Simulation summary

At the r2SCAN+rVV10 level, the etch step *RuBr + *Br → RuBr2(g) (the Ru is an adatom, and takes Br from the terrace) on Ru(0001) with 1.0 Br per nm² on its terrace (1.01 nm² cell) shows an interatomic Ru-Br distance in the activated complex (bond made by the reaction) of 3.09 angstrom, a Ru-Br interatomic distance at the saddle point, shorter of two bonds the reaction breaks of 2.54 angstrom, a Ru-Br distance at the transition state, a bond that the reaction breaks, longer of two of 2.61 angstrom and a lower bound on the imaginary-mode wavenumber of the transition state of 66 1/cm.